Calculated properties

With ωB97M-V//ωB97X-D3(BJ), we obtain for gaseous ZrMe3 (name: trimethylzirconium) a Zr 4d character of the added electron's orbital in the geometry-optimised anion of 57 %, a Zr 5s character of the added electron's orbital in the geometry-optimised anion of 32 %, an excess-electron orbital weight outside the occupied free-atom shells (relaxed anion) of 7 % and a root-mean-square radius of the excess electron's orbital at the optimized anion geometry of 2.4 Å.
Calculations on gaseous ZrCl2(OiPr) (name: dichloro(isopropoxo)zirconium) with ωB97M-V//ωB97X-D3(BJ) yield a Zr 4d character of the added electron's orbital in the geometry-optimised anion of 59 %, a Zr 5s character of the added electron's orbital in the geometry-optimised anion of 37 % and a root-mean-square radius of the excess electron's orbital at the optimized anion geometry of 2.0 Å.
With ωB97M-V//ωB97X-D3(BJ), we obtain for gaseous Zr(MeCp)2Me (name: methylbis(methylcyclopentadienyl)zirconium) (remark: a ground state's spin is unsure) a Zr 4d character of the added electron's orbital in the geometry-optimised anion of 63 %, a C 2p character of the added electron's orbital in the geometry-optimised anion of 24 %, a Zr 5s character of the added electron's orbital in the geometry-optimised anion of 10 % and a root-mean-square radius of the excess electron's orbital at the optimized anion geometry of 2.1 Å.
Calculations on gaseous Zr(NH2) (name: amidozirconium) with ωB97M-V//ωB97X-D3(BJ) yield a Zr 4d character of the added electron's orbital in the geometry-optimised anion of 96 % and a root-mean-square radius of the excess electron's orbital at the optimized anion geometry of 1.5 Å.
With ωB97M-V//ωB97X-D3(BJ), we obtain for gaseous ZrCl(OH)2 (name: chlorodihydroxozirconium) a Zr 4d character of the added electron's orbital in the geometry-optimised anion of 49 %, a Zr 5s character of the added electron's orbital in the geometry-optimised anion of 43 %, an excess-electron orbital weight outside the occupied free-atom shells (relaxed anion) of 5 % and a root-mean-square radius of the excess electron's orbital at the optimized anion geometry of 2.2 Å.